| Compound | System | Method | Remark | Result |
|---|---|---|---|---|
| β-Si₃N₄(0001) functionalized with 6.0 NH₂ and 6.0 NH per square nanometer | reaction N-H* + SiH2Cl2 → N-SiHCl2* + H2 (first ligand exchange), 1.50 nm² cell | transition-state theory on HSE06-D3(BJ)//r2SCAN+rVV10 with a CCSD(T) cluster correction | r2SCAN+rVV10 missed its lab check on barriers; other bonds change too | decadic logarithm of the rate of passage over the barrier (s⁻¹ per empty site) starting from gas at 1 Torr and 100 °C -9.8; decadic logarithm of the rate of passage over the barrier (s⁻¹ per empty site) starting from gas at 1 Torr and 200 °C -7.7; decadic logarithm of the rate of passage over the barrier (s⁻¹ per empty site) starting from gas at 1 Torr and 300 °C -6.2; decadic logarithm of the rate of passage over the barrier (s⁻¹ per empty site) starting from gas at 1 Torr and 400 °C -5.2; log10 of the first-order rate constant in s⁻¹ for barrier crossing from the adsorbed state at 100 °C -5.6; log10 of the first-order rate constant in s⁻¹ for barrier crossing from the adsorbed state at 200 °C -2.0 |
| Si(100)-(2×1), with one H on each dimer atom | reaction Si-H* + MoCl5 → Si-MoCl4* + HCl (ligand exchange on a hydrogen-ended surface), 1.18 nm² cell | transition-state theory on r2SCAN+rVV10 | not checked against measurements | decadic logarithm of the rate per available site in 1/s, from the gas phase over the barrier, at 1 Torr and 100 °C -0.2; decadic logarithm of the rate per available site in 1/s, from the gas phase over the barrier, at 1 Torr and 200 °C -0.1; decadic logarithm of the rate per available site in 1/s, from the gas phase over the barrier, at 1 Torr and 300 °C -0.1; decadic logarithm of the rate per available site in 1/s, from the gas phase over the barrier, at 1 Torr and 400 °C 0.0; log₁₀ of the first-order rate constant for reaction from the adsorbed state, in s⁻¹, at 100 °C 3.4; log₁₀ of the first-order rate constant for reaction from the adsorbed state, in s⁻¹, at 200 °C 5.4 |
| SiO₂ (amorphous, OH surface density 4.1/nm²) | etch step (*O)2SiF2 + H2S(g) → (*O)SiF2(SH) + *OH (H2S breaking the Si-O back bond; once the site has reacted with 1 HF), at the Si that starts bonded to F at 1.57, F at 1.58, O at 1.60 and O at 1.61 Å, whose 1.61 Å bond breaks, 1.45 nm² cell | transition-state theory on HSE06-D3(BJ)//r2SCAN+rVV10 with a CCSD(T) cluster correction | r2SCAN+rVV10 missed its lab check on barriers; one patch of a glass that a learned potential made; one site of one small amorphous model; the surface is metastable, as it has a lower form | log base 10 of the number of barrier crossings per second per open site from the gas at 25 °C and 1 Torr -25.5; log base 10 of the number of barrier crossings per second per open site from the gas at 250 °C and 1 Torr -13.8; log base 10 of the number of barrier crossings per second per open site from the gas at 600 °C and 1 Torr -7.3; base-10 logarithm of the first-order rate constant in s⁻¹ for reaction of the adsorbed reactant at 25 °C -21.8; base-10 logarithm of the first-order rate constant in s⁻¹ for reaction of the adsorbed reactant at 250 °C -7.6; base-10 logarithm of the first-order rate constant in s⁻¹ for reaction of the adsorbed reactant at 600 °C 0.0 |
| amorphous HfO2 with 6.7 F per nm² | ligand transfer F* + Zn(CH3)2 → CH3* + ZnF(CH3), which hands CH3 to a top Hf atom (originally bonded to 5 F and 1 O), 1.19 nm² cell | transition-state theory on r2SCAN+rVV10 | this method missed its lab check on barriers; a higher saddle may lie on the way; a lower path may exist; one patch of a glass that a learned potential made; the barrier may be largely the molecule's release from another site; the products lie above the transition state; the surface is metastable, as it has a lower form | log10 of the rate in s⁻¹ at which a free site reacts over the barrier with the gas at 1 Torr, 150 °C -1.8; log10 of the rate in s⁻¹ at which a free site reacts over the barrier with the gas at 1 Torr, 250 °C -1.2; log10 of the rate in s⁻¹ at which a free site reacts over the barrier with the gas at 1 Torr, 350 °C -0.7; log10 of the first-order rate constant in s⁻¹ for reaction of the adsorbed reactant at 150 °C -1.4; log10 of the first-order rate constant in s⁻¹ for reaction of the adsorbed reactant at 250 °C 1.4; log10 of the first-order rate constant in s⁻¹ for reaction of the adsorbed reactant at 350 °C 3.3 |
| hydrogen-passivated Si₀.₅Ge₀.₅(100)-2×1 surface with a single H bonded to every dimer atom | etch step (*Ge)2(*GeH)Si(OH) + H2O(g) → (*Ge)2Si(OH)2 + *GeH2 (H2O breaking the Si-Ge dimer bond), at the Si that starts bonded to O at 1.66, Ge at 2.39, Ge at 2.39 and Ge at 2.46 Å, whose 2.46 Å bond breaks, 1.22 nm² cell | transition-state theory on HSE06-D3(BJ)//r2SCAN+rVV10 with a ωB97M-V cluster correction | r2SCAN+rVV10 missed its lab check on barriers; one random arrangement of the alloy | log base 10 of the number of barrier crossings per second per open site from the gas at 25 °C and 1 Torr -11.7; log base 10 of the number of barrier crossings per second per open site from the gas at 250 °C and 1 Torr -5.7; log base 10 of the number of barrier crossings per second per open site from the gas at 600 °C and 1 Torr -2.4; base-10 logarithm of the first-order rate constant in s⁻¹ for reaction of the adsorbed reactant at 25 °C -7.9; base-10 logarithm of the first-order rate constant in s⁻¹ for reaction of the adsorbed reactant at 250 °C 0.6; base-10 logarithm of the first-order rate constant in s⁻¹ for reaction of the adsorbed reactant at 600 °C 5.1 |
| H-terminated Ge(001)-(2×1) except at the reaction site | reaction GeH4(g) → GeH3* + H* (dissociative adsorption) at the two atoms of one dimer (bare Ge and bare Ge), 2.56 nm² cell | transition-state theory on r2SCAN+rVV10 | this method missed its lab check on barriers | decadic logarithm of the rate per available site in 1/s, from the gas phase over the barrier, at 1 Torr and 300 °C 0.8; decadic logarithm of the rate per available site in 1/s, from the gas phase over the barrier, at 1 Torr and 400 °C 1.1; decadic logarithm of the rate per available site in 1/s, from the gas phase over the barrier, at 1 Torr and 500 °C 1.4; log₁₀ of the first-order rate constant for reaction from the adsorbed state, in s⁻¹, at 300 °C 7.5; log₁₀ of the first-order rate constant for reaction from the adsorbed state, in s⁻¹, at 400 °C 8.2; log₁₀ of the first-order rate constant for reaction from the adsorbed state, in s⁻¹, at 500 °C 8.7 |
| clean Si(001)-(2×1) surface with one As substituted just below the reaction site | reaction Si2H6(g) → Si2H5* + H* (dissociative adsorption) at the two atoms of one dimer (bare Si and bare Si), 2.36 nm² cell | transition-state theory on RPBE//r2SCAN+rVV10 | r2SCAN+rVV10 missed its lab check on barriers; a lower path may exist; its electronic state is in doubt | decadic logarithm of the rate per available site in 1/s, from the gas phase over the barrier, at 1 Torr and 400 °C -2.8; decadic logarithm of the rate per available site in 1/s, from the gas phase over the barrier, at 1 Torr and 600 °C -1.7; decadic logarithm of the rate per available site in 1/s, from the gas phase over the barrier, at 1 Torr and 800 °C -0.9; decadic logarithm of the rate per available site in 1/s, from the gas phase over the barrier, at 1 Torr and 1000 °C -0.4 |